First-principles data

Ba3NiRu2Ir3As6 (space group F222, orthorhombic) | PET-OMat-S (machine-learned potential) | bulk modulus B0 76 GPa
Ti2Pd (space group Fmmm, orthorhombic) | HSE | density of states within about 0.4 eV of the Fermi energy 0.504 states/eV per atom
Ti6CN2 (space group P42/mnm, tetragonal), (001) surface plane, 9.1 Å thick | mBEEF | vacuum work function 3.04 eV
LaSc5Al4 (space group P4/mmm, tetragonal), (101) surface plane, 13.2 Å thick | r2SCAN+SOC | vacuum work function 3.56 eV
Nb2VW (space group Fm-3m, cubic), (110) surface plane, 9.0 Å thick | HSE | vacuum work function 4.72 eV
NiBi4 (space group P4/nbm, tetragonal), (100) surface plane, 9.7 Å thick | GGA-PBEsol | vacuum work function 3.74 eV
CaMoSiO5 (space group C2/c, monoclinic), neutral Ca vacancy defect (Vac(Ca)), 32 atoms per supercell | HSE03 | calculated maximum bandgap in the neighbourhood of the Fermi energy 1.834 eV | calculated gap between the highest occupied and lowest unoccupied levels 0.363 eV | maximum site-projected spin moment 0.966 μB
Cd7ZnSeTe7 (space group R3m, rhombohedral), neutral Te on the Cd site (Te(Cd)) (site 3 of 7), 48 atoms per supercell | r²SCAN | average nearest-neighbor outward relaxation at the defect site 0.176 Å | largest displacement of a host atom 0.425 Å
ZnTe (space group R-3m), sheet, 2 layers | rSCAN | reciprocal of the direction-averaged inverse hole effective mass 0.239 m₀
Pt2AgTe3 (space group P-3m1, trigonal) | HSE | density of states within about 0.4 eV of the Fermi energy 0.195 states/eV per atom
TiNb15 (space group Pm-3m, cubic), neutral Nb vacancy defect (Vac(Nb)) (site 2 of 4), 32 atoms per supercell | HSE | density of states within about 0.4 eV of the Fermi energy 1.060 states/eV per atom
SrCaAuAg, (110)-cut slab, thickness t ≈ 8 Å | r²SCAN | vacuum work function 2.68 eV
Ti2Pt9Pd (space group P4/mmm, tetragonal), Co replacing Pt (Co(Pt)) (site 3 of 4), site fraction 1/18 | GGA-PBEsol | density of states within about 0.4 eV of the Fermi energy 0.777 states/eV per atom | spin polarisation near the Fermi level -5.73 % | maximum site-projected spin moment 1.318 μB
NiCu8 (space group I4/mmm, tetragonal), (001) surface plane, 5.3 Å thick | N12 (remark: doubtful) | density of states within about 0.2 eV of the Fermi energy 0.395 states/eV per atom
Ti2CoNi (space group Amm2, orthorhombic) | mBEEF (remark: doubtful: it includes the strain energy of another functional's geometry) | formation energy from the elements -0.41 eV per atom
Hf2Ru6C (space group Fm-3m), (111) surface, 4.6 Å film | PBEsol+DMFT | maximum PM-phase persistent d-shell moment 0.205 μB | largest instantaneous d-shell magnetic moment 1.556 μB | quasiparticle mass renormalization 1.196